Calculations on La₂ZnAl₃ (R3̄m, rhombohedral) (keeping the Sc₂ZnAl₃ lattice) with PBEsol (remark: without LO-TO splitting) yield an ω_max(Γ) of 452 cm^-1.

With MACE-MPA-0 (machine-learned potential), we obtain for TiGeAs (P4/nmm, tetragonal) a C44 of 43.20 GPa, a Poisson's ratio (Hill) of 0.281, a longitudinal wave speed cL in a polycrystal of 5.703 km/s, an isotropic aggregate VS of 3.149 km/s and a θD from elastic constants of 409.5 K.

Calculations on VInF3 (Pm-3m) (-3% biaxial strain in the (111) plane) with PBEsol+U yield a volume per atom of 14 Å^3/atom.

Calculations on ordered In₀.₅Al₀.₅P₀.₂₅As₀.₇₅ (R3m, rhombohedral) with B1WC yield a theoretical smallest direct gap of 1.646 eV.

With SCAN, we obtain for SrHfIrAl (F4̄3m, cubic) an average electron effective mass of 0.75 m_0.

Calculations on InSbS₄ (P2/m, monoclinic) (under uniaxial strain of -1.5% in the [010] direction) with r2SCAN+D3(BJ) (remark: without LO-TO splitting) yield an ω_max(Γ) of 349 cm^-1.

Calculations on MoBr₆ (P3̄1m, trigonal) (P = 1.5 GPa) with HSE06+D3(BJ) yield a theoretical smallest direct gap of 0.560 eV.

With PBEsol, we obtain for Ga2PSb (I-42d) (on the lattice of In2PSb) a theoretical band gap of 0.0 eV.

Calculations on Cd₂SnPbBi₄ (I4̄, tetragonal) with LDA yield a formation enthalpy of 0.1 eV atom⁻¹.

Calculations on ZrTa2TiB4 (Pmm2) with PET-MAD-S 1.6 (machine-learned potential) (remark: without LO-TO splitting) yield an ω_max(Γ) of 712 cm^-1.

Calculations on TiRhIr2Al8 (P4/mmm) with PET-OMat-S (machine-learned potential) yield a G_Hill of 53.86 GPa, a Young's modulus (Voigt–Reuss–Hill average) of 138.7 GPa and a Poisson's ratio (Hill) of 0.287.

With r²SCAN, we obtain for CuPt (P4/mmm) a DOS within ~0.2 eV of EF of 0.934 states/eV per atom and a mean Fermi speed of 3.988 10⁵ m/s.

Calculations on VPd3 (Pm-3m) (+2.4% biaxial strain in the (111) plane, other dimensions held) with SevenNet-0 (machine-learned potential) (remark: not the ground state) yield an energy difference ΔE with respect to the unstrained lattice of 18.48 meV atom⁻¹ and a mean in-plane stress σ∥ (positive = tensile) of 7.835 GPa.

Calculations on ordered Ge₀.₂₅Sn₀.₅Si₀.₂₅ (Cm, monoclinic) with r²SCAN yield a density of 4.745 g/cm³, a ⟨dNN⟩ of 2.557 Å, an a-axis lattice constant of 10.74 Å, a b-axis lattice constant of 4.285 Å, a unit-cell parameter c of 10.29 Å and an interaxial angle β in the conventional cell of 90.08 deg.

Calculations on AuSCl (P1̄, triclinic) with rVV10 yield a formation enthalpy of -0.3 eV atom⁻¹.

With LDA, we obtain for ordered W₀.₅Mo₀.₅Al (Pmmm, orthorhombic) (remark: doubtful) a mean Fermi speed of 5.935 10⁵ m/s.